When monoclinic VO₂F (vanadium dioxyfluoride) [Cc] is calculated with DD-r2SCANH, the DD-r2SCANH minimum direct gap minus fundamental gap is 0.01 eV.
When orthorhombic CuPd₃O₄ [Cmmm] (temperature: 300) is calculated with Boltzmann equation in PET-MAD, on a structure that the potential relaxed and DFT didn't, the Tr(κ_L)/3 at room temperature (BTE, ML interatomic potential) is 45.15 W/(m K), the lattice thermal conductivity along the most conductive direction at room temperature from the Boltzmann transport equation with a machine-learned potential is 54.12 W/(m K), the lattice thermal conductivity along the least conductive direction at room temperature (BTE, machine-learned potential) is 36.18 W/(m K), the lattice thermal conductivity anisotropy ratio κ_max/κ_min at room temperature (BTE, machine-learned potential) is 1.50, the MLIP-BTE average κ_lat at room temperature with no isotope scattering is 48.65 W/(m K) and the MLIP-BTE average phonon linewidth normalized by frequency at room temperature is 0.60 %.